Relaxed structures from a DFT study of these cases:
- the reaction Cu* + dmpe(g) → Cu(dmpe)* (dmpe = 1,2-bis(dimethylphosphino)ethane) at a top Cu atom (originally bonded to 3 Cl) on CuCl(110)
- the reaction Cu(dmpe)* + Cl* → Cu vacancy + CuCl(dmpe)(g) (dmpe = 1,2-bis(dimethylphosphino)ethane) at a top Cu atom (originally bonded to 3 Cl) on CuCl(110)
- the reaction Cu* + Cl* → Cu vacancy + CuCl(g) at a top Cu atom (originally bonded to 3 Cl) on CuCl(110)
- the reaction Cu* + Cl* + dmpe(g) → Cu vacancy + CuCl(dmpe)(g) (dmpe = 1,2-bis(dimethylphosphino)ethane) at a top Cu atom (originally bonded to 3 Cl) on CuCl(110)
- the etch reaction CuCl(s) + dmpe(g) → CuCl(dmpe)(g) (dmpe = 1,2-bis(dimethylphosphino)ethane) of bulk CuCl (F-43m)
- a top Cu atom (originally bonded to 3 Cl) carrying 1 dmpe (dmpe = 1,2-bis(dimethylphosphino)ethane) on CuCl(110)

They can include metastable forms and reference structures, such as a clean host or a free molecule. Learned potentials proposed many of the starting structures, and made any amorphous part.

A slab (C6Cl40Cu40H16P2), relaxed in r2SCAN+rVV10 with the first 32 atoms held:
104
Lattice="13.0353 0 0 -4.3451 12.2898 0 0 0 27.5" pbc="T T F"
Cl 12.092 0.632 6
Cl 7.573 3.756 6.148
Cl -0.889 9.803 6.06
Cl 0.627 3.82 6.333
Cl 3.107 6.953 6.313
Cl 5.099 0.715 6.448
Cl 9.608 7.147 6.45
Cl 5.309 10.296 6.463
Cu 8.016 5.711 7.099
Cu 1.366 5.764 7.077
Cu 10.294 0.225 7.222
Cu 11.758 2.483 7.181
Cu 5.871 2.699 7.224
Cu 3.611 8.974 7.188
Cu -2.691 9.455 7.328
Cu -1.094 11.67 7.266
Cu 2.145 3.43 7.918
Cu 6.045 8.844 7.964
Cu 6.531 0.424 8.143
Cu -1.965 7.074 8.071
Cl 1.945 0.923 8.221
Cl 4.275 4.064 8.2
Cu 4.342 6.754 8.201
Cu 12.612 0.35 8.257
Cu 8.169 3.28 8.26
Cl 10.572 4.003 8.264
Cu -0.366 9.421 8.283
Cl 8.449 10.142 8.255
Cl 1.986 10.181 8.281
Cl 8.697 0.835 8.622
Cl 6.624 6.789 8.587
Cl 0.17 7.002 8.607
Cu 11.792 2.777 9.702
Cu 5.448 2.856 9.73
Cu 3.248 8.969 9.725
Cu 3.259 0.142 9.899
Cu -3.265 9.295 9.89
Cl 1.005 3.674 10.045
Cl 9.833 6.989 10.202
Cl 5.399 9.889 10.151
Cl 5.446 0.685 10.283
Cl 7.52 3.87 10.329
Cl 3.273 6.77 10.277
Cl -1.132 10.082 10.323
Cl 11.876 0.626 10.37
Cu 1.161 5.864 10.657
Cu 5.224 12.069 10.665
Cu 7.819 6.127 10.804
Cl 2.043 9.824 11.785
Cl 11.085 3.819 11.886
Cl 4.379 3.691 11.998
Cl 8.587 10.035 11.964
Cl 2.283 0.85 12.069
Cu 2.033 3.466 12.073
Cl 8.622 1.158 12.189
Cl -0.211 6.844 12.201
Cu 6.226 9.497 12.239
Cu 8.9 3.859 12.306
Cu 10.397 6.034 12.269
Cl 6.294 7.034 12.253
Cu -0.269 9.111 12.252
Cu 0.199 0.19 12.425
Cu 2.63 11.895 12.423
Cu 4.03 5.844 12.459
Cu 1.604 5.764 13.18
Cu -2.813 9.205 13.231
Cu 3.75 9.571 13.162
Cu 5.211 11.676 13.173
Cu -0.558 2.542 13.261
Cu 8.053 6.022 13.345
Cl 5.521 0.629 13.921
Cl 11.621 0.598 13.924
Cl 3.121 7.262 13.934
Cl 7.471 3.953 14.008
Cu 5.011 2.886 14.094
Cl 1.09 3.773 14.14
Cl -1.014 10.17 14.061
Cu 3.185 0.385 14.218
Cl 9.79 7.157 14.166
Cl 5.549 9.854 14.429
H 5.632 5.85 15.855
P 4.835 3.591 16.125
H 3.886 5.815 16.083
H 0.002 0.462 16.159
P 2.408 0.562 16.233
H 0.543 2.131 16.241
C 4.827 5.386 16.426
H -2.6 10.548 16.544
C 0.722 1.129 16.63
H 7.159 3.598 16.747
H 2.517 3.412 16.752
H 6.473 1.994 16.962
H -0.927 10.795 17.03
C 6.284 3.057 17.106
C -1.927 11.227 17.068
C 3.446 3.046 17.198
C 3.395 1.535 17.445
H 4.398 1.102 17.471
H 4.964 5.601 17.489
H 0.572 1.122 17.713
H -2.249 11.329 18.107
H 6.135 3.269 18.168
H 3.569 3.57 18.152
H 2.946 1.339 18.425

A slab (C6Cl40Cu40H16P2), relaxed in r2SCAN+rVV10 with the first 32 atoms held:
104
Lattice="13.0353 0 0 -4.3451 12.2898 0 0 0 27.5" pbc="T T F"
Cl 12.092 0.632 6
Cl 7.573 3.756 6.148
Cl -0.889 9.803 6.06
Cl 0.627 3.82 6.333
Cl 3.107 6.953 6.313
Cl 5.099 0.715 6.448
Cl 9.608 7.147 6.45
Cl 5.309 10.296 6.463
Cu 8.016 5.711 7.099
Cu 1.366 5.764 7.077
Cu 10.294 0.225 7.222
Cu 11.758 2.483 7.181
Cu 5.871 2.699 7.224
Cu 3.611 8.974 7.188
Cu -2.691 9.455 7.328
Cu -1.094 11.67 7.266
Cu 2.145 3.43 7.918
Cu 6.045 8.844 7.964
Cu 6.531 0.424 8.143
Cu -1.965 7.074 8.071
Cl 1.945 0.923 8.221
Cl 4.275 4.064 8.2
Cu 4.342 6.754 8.201
Cu 12.612 0.35 8.257
Cu 8.169 3.28 8.26
Cl 10.572 4.003 8.264
Cu -0.366 9.421 8.283
Cl 8.449 10.142 8.255
Cl 1.986 10.181 8.281
Cl 8.697 0.835 8.622
Cl 6.624 6.789 8.587
Cl 0.17 7.002 8.607
Cu 11.768 2.751 9.696
Cu 5.533 2.948 9.733
Cu 3.268 9.044 9.76
Cu -1.196 12.18 9.834
Cu -3.227 9.319 9.874
Cl 0.981 3.71 10.024
Cl 5.437 9.891 10.14
Cl 5.325 0.73 10.197
Cl 9.847 6.982 10.206
Cl 3.269 6.83 10.281
Cl 11.913 0.622 10.39
Cl 7.588 3.816 10.368
Cl -1.057 9.965 10.388
Cu 1.164 5.903 10.647
Cu 5.359 12.101 10.673
Cu 7.845 6.089 10.783
Cl 2.26 0.857 11.926
Cl 11.078 3.756 11.916
Cl 2.202 10.012 11.889
Cu 2.036 3.507 12.021
Cl 4.383 3.713 11.959
Cl 8.641 10.031 11.961
Cu 6.291 0.051 12.189
Cl 8.498 0.905 12.246
Cu 10.351 5.947 12.234
Cl -0.188 6.861 12.224
Cl 6.326 6.979 12.241
Cu 6.312 9.445 12.196
Cu 0.079 9.131 12.333
Cu 8.917 3.655 12.405
Cu 4.055 5.854 12.457
Cu 0.304 0.142 12.632
Cu 1.617 5.77 13.16
Cu 3.915 9.455 13.169
Cu 5.368 11.588 13.182
Cu -0.487 2.533 13.278
Cu 8.037 5.873 13.331
Cu -2.844 9.101 13.277
Cl 3.144 7.262 13.931
Cl 11.64 0.613 13.969
Cl 5.209 0.768 14.007
Cl 7.437 3.831 14.042
Cl -1.039 10.134 14.001
Cu 2.818 0.297 14.106
Cu 4.972 3.091 14.133
Cl 1.161 3.762 14.13
Cl 9.767 7.06 14.146
Cl 5.71 9.769 14.434
H 5.192 6.069 16.121
P 2.18 0.491 16.165
P 4.661 3.711 16.174
H 3.457 5.807 16.245
H 0.384 2.138 16.3
H 12.821 0.49 16.412
H -2.881 10.495 16.49
C 4.426 5.464 16.608
C 0.581 1.16 16.735
H 2.363 3.274 16.68
H 6.963 3.885 16.863
H -1.183 10.694 16.906
H 4.364 1.024 16.995
H 6.392 2.231 17.031
C -2.169 11.152 16.99
C 3.299 2.937 17.134
C 3.368 1.404 17.238
C 6.12 3.275 17.186
H 4.484 5.603 17.69
H 0.576 1.232 17.826
H -2.443 11.254 18.043
H 3.336 3.378 18.135
H 5.924 3.455 18.246
H 3.155 1.097 18.266

A slab (C6Cl40Cu40H16P2), relaxed in r2SCAN+rVV10 with the first 32 atoms held:
104
Lattice="13.0353 0 0 -4.3451 12.2898 0 0 0 27.5" pbc="T T F"
Cl 12.092 0.632 6
Cl 7.573 3.756 6.148
Cl -0.889 9.803 6.06
Cl 0.627 3.82 6.333
Cl 3.107 6.953 6.313
Cl 5.099 0.715 6.448
Cl 9.608 7.147 6.45
Cl 5.309 10.296 6.463
Cu 8.016 5.711 7.099
Cu 1.366 5.764 7.077
Cu 10.294 0.225 7.222
Cu 11.758 2.483 7.181
Cu 5.871 2.699 7.224
Cu 3.611 8.974 7.188
Cu -2.691 9.455 7.328
Cu -1.094 11.67 7.266
Cu 2.145 3.43 7.918
Cu 6.045 8.844 7.964
Cu 6.531 0.424 8.143
Cu -1.965 7.074 8.071
Cl 1.945 0.923 8.221
Cl 4.275 4.064 8.2
Cu 4.342 6.754 8.201
Cu 12.612 0.35 8.257
Cu 8.169 3.28 8.26
Cl 10.572 4.003 8.264
Cu -0.366 9.421 8.283
Cl 8.449 10.142 8.255
Cl 1.986 10.181 8.281
Cl 8.697 0.835 8.622
Cl 6.624 6.789 8.587
Cl 0.17 7.002 8.607
Cu 11.843 2.821 9.711
Cu 5.554 2.864 9.696
Cu 3.268 8.984 9.708
Cu -3.098 9.476 9.829
Cu -1.355 11.97 9.805
Cl 0.973 3.797 10.029
Cl 5.41 9.931 10.124
Cl 5.275 0.682 10.215
Cl 9.878 7.011 10.19
Cl 3.29 6.826 10.311
Cl 11.806 0.648 10.361
Cl 7.567 3.832 10.362
Cl -0.944 9.848 10.468
Cu 7.882 6.114 10.784
Cu 5.216 12.109 10.753
Cu 1.316 5.862 11.064
Cl 2.106 0.754 11.797
Cl 4.302 3.732 11.805
Cl 11.031 3.875 11.899
Cl 8.67 9.967 11.927
Cl 2.314 10.082 11.9
Cu 1.963 3.569 12.07
Cl 6.404 7.064 12.223
Cu 6.316 9.484 12.159
Cu 10.551 6.281 12.261
Cu 6.036 0.044 12.376
Cu 0.043 0.12 12.391
Cl 8.391 0.858 12.357
Cu 8.888 4.035 12.388
Cl -0.142 6.947 12.356
Cu 3.505 5.607 12.678
Cu 0.287 9.947 12.694
Cu -0.831 2.475 13.183
Cu 9.731 8.549 13.234
Cu 4.014 9.443 13.2
Cu 5.389 11.61 13.249
Cu 8.223 6.346 13.307
Cu -0.742 12.168 13.291
Cu 1.112 5.596 13.795
Cl 3.219 7.353 13.922
Cu 4.874 3.72 14.001
Cl 7.43 4.148 14.018
Cl -1.437 10.105 14.022
Cl 11.668 0.515 14.077
Cl 5.182 1.189 14.129
Cl 1.105 3.229 14.079
Cl 5.826 9.757 14.45
Cl 10.045 6.813 14.542
P 0.852 6.115 15.947
H 5.211 6.726 15.852
H -0.615 8.028 15.912
H 1.079 8.512 15.89
P 4.647 4.372 16.053
H 6.61 5.725 16.248
C 0.365 7.822 16.343
H -1.347 5.241 16.411
H 2.364 3.782 16.531
C 5.556 5.895 16.469
H 3.055 6.713 16.63
H 6.467 2.927 16.704
H -0.1 4.053 16.786
C 3.031 4.542 16.946
C -0.363 5.108 16.863
C 2.371 5.934 16.97
H 4.905 2.193 17.07
C 5.471 3.124 17.102
H 0.331 7.99 17.422
H 5.441 6.145 17.526
H -0.409 5.397 17.916
H 3.247 4.235 17.973
H 2.095 6.19 17.998
H 5.548 3.472 18.135

A slab (C6Cl40Cu40H16P2), relaxed in r2SCAN+rVV10 with the first 32 atoms held:
104
Lattice="13.0353 0 0 -4.3451 12.2898 0 0 0 27.5" pbc="T T F"
Cl 12.092 0.632 6
Cl 7.573 3.756 6.148
Cl -0.889 9.803 6.06
Cl 0.627 3.82 6.333
Cl 3.107 6.953 6.313
Cl 5.099 0.715 6.448
Cl 9.608 7.147 6.45
Cl 5.309 10.296 6.463
Cu 8.016 5.711 7.099
Cu 1.366 5.764 7.077
Cu 10.294 0.225 7.222
Cu 11.758 2.483 7.181
Cu 5.871 2.699 7.224
Cu 3.611 8.974 7.188
Cu -2.691 9.455 7.328
Cu -1.094 11.67 7.266
Cu 2.145 3.43 7.918
Cu 6.045 8.844 7.964
Cu 6.531 0.424 8.143
Cu -1.965 7.074 8.071
Cl 1.945 0.923 8.221
Cl 4.275 4.064 8.2
Cu 4.342 6.754 8.201
Cu 12.612 0.35 8.257
Cu 8.169 3.28 8.26
Cl 10.572 4.003 8.264
Cu -0.366 9.421 8.283
Cl 8.449 10.142 8.255
Cl 1.986 10.181 8.281
Cl 8.697 0.835 8.622
Cl 6.624 6.789 8.587
Cl 0.17 7.002 8.607
Cu 11.768 2.746 9.691
Cu 5.543 2.943 9.726
Cu 3.26 9.046 9.766
Cu -1.19 12.197 9.841
Cu -3.219 9.32 9.87
Cl 0.977 3.703 10.024
Cl 5.435 9.891 10.141
Cl 5.331 0.729 10.203
Cl 9.846 6.984 10.209
Cl 3.279 6.837 10.29
Cl 11.916 0.62 10.39
Cl 7.587 3.829 10.363
Cl -1.055 9.972 10.387
Cu 1.193 5.891 10.645
Cu 5.358 12.1 10.668
Cu 7.833 6.105 10.779
Cl 4.372 3.718 11.923
Cl 11.062 3.759 11.899
Cl 2.181 10.028 11.902
Cl 2.267 0.85 11.951
Cu 2.031 3.482 12.023
Cl 8.651 10.03 11.967
Cu 6.292 0.061 12.212
Cl 8.508 0.92 12.237
Cu 10.373 5.958 12.243
Cl -0.172 6.84 12.223
Cu 6.31 9.448 12.198
Cl 6.332 6.987 12.251
Cu 0.042 9.104 12.327
Cu 8.906 3.645 12.405
Cu 4.084 5.834 12.512
Cu 0.288 0.144 12.606
Cu 1.64 5.75 13.169
Cu 3.908 9.477 13.162
Cu 5.372 11.601 13.178
Cu -0.527 2.532 13.26
Cu 8.061 5.879 13.326
Cu -2.82 9.1 13.269
Cl 3.152 7.266 13.935
Cl 11.639 0.611 13.97
Cl 5.268 0.886 14.019
Cl 7.409 3.843 14.023
Cl -1.02 10.137 14.012
Cu 2.931 0.331 14.106
Cu 4.939 3.237 14.137
Cl 1.13 3.739 14.117
Cl 9.783 7.06 14.155
Cl 5.7 9.779 14.432
P 2.33 0.422 16.176
P 4.52 3.832 16.172
H -4.005 11.34 16.186
H 2.375 4.992 16.253
H 3.735 6.103 16.312
H -0.058 0.754 16.364
H 6.438 5.262 16.521
H 1.928 2.732 16.683
C 3.364 5.147 16.681
C -3.708 12.266 16.679
H -1.32 10.509 16.855
H 0.033 11.628 16.919
H 6.803 3.595 16.952
C 6.045 4.375 17.018
H 4.729 1.634 17.106
C 2.564 1.971 17.141
C -1.027 11.518 17.147
C 4.019 2.447 17.279
H 3.293 5.18 17.771
H -3.764 12.139 17.763
H 2.149 1.774 18.135
H 5.839 4.605 18.066
H -1.195 11.652 18.219
H 4.189 2.8 18.301

A molecule (C6ClCuH16P2), relaxed in r2SCAN+rVV10:
26
C6ClCuH16P2
Cu -0.627 -0.371 1.779
Cl -1.311 -0.789 3.757
P 1.373 -0.199 0.874
C 2.131 -1.814 0.468
C 2.823 0.775 1.408
C 1.037 0.505 -0.807
C -0.269 -0.054 -1.381
P -1.635 0.046 -0.133
C -2.186 1.782 -0.307
C -2.979 -0.863 -0.973
H 1.389 -2.467 0.008
H 2.464 -2.291 1.39
H 2.981 -1.7 -0.209
H 2.521 1.805 1.597
H 3.618 0.764 0.658
H 3.204 0.361 2.341
H 0.96 1.589 -0.682
H 1.879 0.319 -1.481
H -0.55 0.461 -2.305
H -0.149 -1.113 -1.628
H -1.404 2.456 0.044
H -2.432 2.023 -1.344
H -3.063 1.941 0.32
H -3.894 -0.76 -0.39
H -2.728 -1.922 -1.02
H -3.152 -0.487 -1.984
